LDA predicts that orthorhombic antipolar HfO2 (space group No. 61, Pbca) containing indium on 12.5% and niobium on 12.5% of its cation sites (stress-free, Hf24In4Nb4O64 SQS supercell, one configuration) (remark: not checked against measurements) has a shortest edge of the pseudocubic cell of 4.943 Å, a middle edge of the pseudocubic cell of 5.003 Å and a longest edge of the pseudocubic cell of 5.172 Å.
PBE0-D3(BJ)//ωB97X-D3(BJ) predicts that gaseous WBr5 (name: tungsten pentabromide) (remark: not checked against measurements) has a vertical ionization energy of 8.28 eV, an adiabatic ionization energy of 8.21 eV, a vertical electron affinity of 3.17 eV, an adiabatic electron affinity of 3.40 eV and an anion vertical detachment energy of 3.50 eV.
PBE0-D3(BJ)/SMD//B3LYP-D4 with no outer waters and a literature proton hydration energy predicts that the aqueous equilibrium [TaCl2(OH)4]⁻ ⇌ [TaOCl2(OH)3]²⁻ + H⁺ (remark: the same calculation in ωB97M-V/SMD missed its lab check; the method's mean absolute error on like measurements is 4.1 log units) has a pKa at 25 °C of 7.4.
RPBE gives a tantalum–vacancy defect pair (Ta(Zr)–Vac(Zr)) in B1 ZrN (most stable configuration on the diffusion path) (remark: a rival form or path lies close; not checked against measurements) a lowest principal value of the elastic dipole (positive if it expands the crystal) of -9.5 eV, a middle principal value of the elastic dipole (positive if it expands the crystal) of -9.5 eV and a highest principal value of the elastic dipole (positive if it expands the crystal) of -9.1 eV.
r2SCAN molecular dynamics predicts that the recoil ejection of SiF from the surface of (111)-oriented Si slab with one Si-H bond per top atom, to which 0.9 HF per nm² is then added (recoil: 9.024 eV to whole SiF, direction: outward normal, Si-Si bonds to surface: 3, depth of group's Si below highest atom: 1.63 Å, cell: 1.15 nm², temperature: 0 K, one trajectory) has a gain in potential energy (at 121.26 fs) of 7.81 eV.
B2GP-PLYP-D3(BJ)//ωB97X-D3(BJ) predicts that gas-phase dissociative electron capture by [CuBr]2 to give CuBr and the CuBr⁻ anion (remark: not checked against measurements) has a thermochemical threshold energy at 0 K of 1.01 eV.
r²SCAN predicts that an In atom (neighbours O at 2.05, 2.14, 2.26 and 2.33 Å; nearest metal Zn at 2.76 Å; 2.83 Å from the defect) with the most spin in its sphere at an O vacancy holding one H (charge 0; as H on metal; the missing O was bonded to 3 In and 1 Zn; nearest metals Zn at 1.9 Å, In at 2.5 Å, Zn at 2.6 Å, In at 2.6 Å and In at 2.8 Å) in a-In–Ga–Zn–O with cation ratio In:Ga:Zn = 5:1:6 (remark: not checked against measurements; a learned potential made the glass; the structure isn't a minimum in HSE06; it may ionize in a larger cell; this method's Ga and In couplings were 30 to 70% too small in two measured radicals; the isotropic part lacks core polarization; this form is never the stable one in HSE06) has an isotropic ¹¹⁵In hyperfine coupling of 2827 MHz, a principal ¹¹⁵In hyperfine value (smallest in size) of 2785 MHz, a principal ¹¹⁵In hyperfine value (middle in size) of 2786 MHz and a principal ¹¹⁵In hyperfine value (largest in size) of 2909 MHz.
r²SCAN predicts that missing O atom near the interface of amorphous SiO2 with amorphous InGaZnO4 (3.3 Å into the amorphous InGaZnO4 from interface 1, total charge +1, reaction: H in the O vacancy → the vacancy + H on a nearby anion) (remark: one path at one site in one model; not checked against measurements) has a reverse barrier of 1.35 eV.
ωB97M-V//r2SCAN+rVV10 predicts that GaEt3 adsorbed on bare β-Ga2O3(010) (undissociated, 0.73 molecules/nm²) (remark: not checked against measurements; the surface is metastable, as it has a lower form; at best metastable, as a reacted form is lower in r2SCAN+rVV10) has an adsorption energy (negative if bound) of -2.18 eV.
PBEsol ΔSCF on r2SCAN+rVV10 geometries gives a C atom (in C3H7O2Si; bonded to 3 H and Si; one of 2 alike) of the adsorbed product of the step O-SiMe2(NMe2)* + HCOOH → O-SiMe2(O2CH)* + HNMe2 (earlier: SiMe2(NMe2)2 binds at O-H and loses NMe2 as HNMe2) on α-cristobalite SiO2(101) with 4.9 single silanols per nm² (coverage 0.61 per nm²) (remark: not checked against measurements; the product may have lower forms) a core-level C 1s binding-energy shift (relative to C bonded to 3 H and Si in gaseous SiMe2(NMe2)2) of 0.48 eV.
rev-vdW-DF2 predicts that Al(N(CH3)2)F2/Al3Ta(110) (Al-terminated) (remark: this method missed its lab check) has an adsorption energy (negative if bound) of -2.75 eV and a formation energy (against Al(s), CH4(g), NH3(g), HF(g) and H2(g)) of -3.73 eV.
collision theory for hard spheres 5 Å across predicts that the homogeneous gas reaction ReCl5 + SiH3 → ReCl4 + SiH3Cl (abstraction route) (remark: not checked against measurements; no saddle was found, and the real rate may be far lower) has a log10 of an upper bound on the rate constant in cm³ molecule⁻¹ s⁻¹ (100 °C, high-pressure limit) of -9.4, a log10 of an upper bound on the rate constant in cm³ molecule⁻¹ s⁻¹ (200 °C, high-pressure limit) of -9.3, a log10 of an upper bound on the rate constant in cm³ molecule⁻¹ s⁻¹ (300 °C, high-pressure limit) of -9.3 and a log10 of an upper bound on the rate constant in cm³ molecule⁻¹ s⁻¹ (400 °C, high-pressure limit) of -9.3.
r2SCAN-D4/SMD//B3LYP-D4 predicts that the aqueous Si(OH)2-Si + H2O reaction (Si–Si cleavage, (100)-like edge of the H-capped Si10 cage) (3 additional explicit water molecules, pure water, direct pathway without an adduct) (remark: this method missed its lab check) has a Gibbs energy barrier at 25 °C (largest rise from the reactants or any minimum reached first) of 58.5 kJ/mol and a log10 of the Eyring rate per bond in s⁻¹ (25 °C, in pure water) of 2.5.
HSE06-D3(BJ)//r2SCAN+rVV10 with a ωB97M-V cluster correction gives the etch step (*Ge)2(*GeH)Si(OH) + HBr(g) → (*Ge)2(*GeH)SiBr + H2O(g) (HBr replacing OH) on Si0.5Ge0.5(100) with each Si–Ge dimer capped by OH at Si and H at Ge, alternating sides along the row (reacting Si: initial d(Si-O) = 1.66 Å, d(Si-Ge) = 2.39, 2.39, 2.46 Å, 1.66 Å bond broken, 1.22 nm² supercell) (remark: not checked against measurements; one random arrangement of the alloy) an adsorption energy before reaction (negative if bound) of -0.39 eV, a reaction energy (from the separated reactants to the separated products) of -0.32 eV, a reaction energy (from the separated reactants to the adsorbed products, before desorption) of -0.72 eV and a desorption energy of the gaseous product of 0.40 eV.
r2SCAN+rVV10 predicts that polar orthorhombic (Pca21) HfO2 with Ba on 6.25% of the cation sites and compensating vacancies on 3.12% of the O sites (stress-free, one quasi-random Hf30Ba2O62 cell, single domain, axis 1 the long one and 3 along the polarization as counted from fluorite) (remark: not checked against measurements) has an elastic constant C11 of 362 GPa, an elastic constant C22 of 339 GPa, an elastic constant C33 of 351 GPa, an elastic constant C23 of 111 GPa, an elastic constant C13 of 105 GPa and an elastic constant C12 of 130 GPa.
r2SCAN + transition-state theory with r2SCAN vibrations predicts that a vacant Ir site on the Ir/Si-terminated (010) facet of IrSi (structure type MnP) (bulk-truncated surface) (remark: this method missed its lab check on pure metals' adatoms; the perfect crystal would probably distort at 0 K; a lower path may exist; this ideal face wouldn't be stable in equilibrium; the crystal distorts easily, so it may depend on the cell; may not be converged with the cell's size) has a log10 of the surface mass-transport diffusivity δD in cm³/s at 100 °C (across [100], stoichiometric crystal) of -54.3, a log10 of the surface mass-transport diffusivity δD in cm³/s at 300 °C (across [100], stoichiometric crystal) of -38.9 and a log10 of the surface mass-transport diffusivity δD in cm³/s at 400 °C (across [100], stoichiometric crystal) of -34.6.
ωB97M-V/C-PCM//B3LYP-D4 predicts that the aqueous cleavage of the Si-Ge bond of Si(OSiH3)(GeH3)2-GeH3 (a cluster model of SiGe under its native oxide) by F⁻ (3 additional explicit water molecules, 1 M etchant, associative pathway, not the lowest path found) (remark: this method missed its lab check; rough, as a constrained structure stands in for a saddle; ωB97M-V's barriers for Ge and SiGe are far above those from measured etch rates) has a Gibbs energy barrier at 25 °C (largest rise from the reactants or any minimum reached first) of 59.0 kJ/mol.
PBE0-D3(BJ)/SMD//B3LYP-D4 predicts that the aqueous cleavage of the Si-C bond of Si(OH)3-CH=CH2 (a cluster model of a low-k film, as made or after a plasma) by OH⁻ (3 further explicit waters, etchant at 1 mol/L, associative path) (remark: this method missed its lab check) has a Gibbs energy of the reactant complex relative to the separated reactants (25 °C) of -10.2 kJ/mol, a Gibbs energy of the first transition state relative to the separated reactants (Si-O forms, 25 °C) of 52.3 kJ/mol, a Gibbs energy of the intermediate relative to the separated reactants (adduct, 25 °C) of 34.1 kJ/mol, a Gibbs energy of the second transition state relative to the separated reactants (Si-C breaks and H transfer, 25 °C) of 104.5 kJ/mol and a Gibbs energy of the product complex relative to the separated reactants (25 °C) of -93.4 kJ/mol.
PBEsol + transition-state theory with r2SCAN vibrations gives Al_Nb–V_Nb defect complex in Al3Nb (No. 139) (Al3Ti-type structure) (remark: the same calculation in r2SCAN missed its lab check on diffusion in compounds) a log10 of the defect's own diffusion coefficient in cm²/s at 300 °C (in the basal plane) of -39.8.
DD-r2SCAN predicts that interstitial oxygen (O(i)) in cubic Y2O3 (global-minimum configuration found for each charge state) (remark: not checked against measurements) has a relaxation volume (charge +1, Fermi level at the valence band top) of 8.6 Å³ and a relaxation volume (charge +1, Fermi level at the conduction band bottom) of 13.3 Å³.
r2SCAN+rVV10//rev-vdW-DF2 gives the reaction Ru(tmm)* → Ru* + tmm* on Ru(10-15) (tmm: trimethylenemethane) (remark: this method puts whole depositions too far uphill) a reaction energy (each species adsorbed separately) of -0.04 eV.
rev-vdW-DF2//r2SCAN+rVV10 predicts that a full inhibitor layer of isopropanol (bound by iPrOH → C3H7O* + ½ H2) on W (110), bare (1.48 nm² periodic slab, molecular surface concentration 4.0 nm⁻²) (remark: r2SCAN+rVV10 missed its lab check on layers' densities and losses) has a mean reaction energy per molecule of -1.56 eV and a reaction energy of putting back the most weakly held molecule of -1.06 eV.
harmonic transition-state theory on rev-vdW-DF2 gives bromine loss from adsorbed SiBrI2 (SiBrI2* → SiI2* + Br*) on the Si/Ti-terminated C54-TiSi2(131) slab with bulk axes a < b < c (remark: this method missed its lab check on barriers) a log10 of the forward rate constant in s⁻¹ (200 °C) of 10.9, a log10 of the forward rate constant in s⁻¹ (300 °C) of 11.1, a log10 of the forward rate constant in s⁻¹ (400 °C) of 11.3 and a log10 of the backward rate constant in s⁻¹ (300 °C, per site at unit coverages) of 7.7.
B2GP-PLYP-D3(BJ)//ωB97X-D3(BJ) gives the gas-phase dissociative electron attachment e⁻ + CHF2CF2CH2F → CHF2CF2 + CH2F⁻ (parent molecule: 1,1,2,2,3-pentafluoropropane) (remark: not checked against measurements) a thermochemical threshold energy at 0 K of 3.84 eV.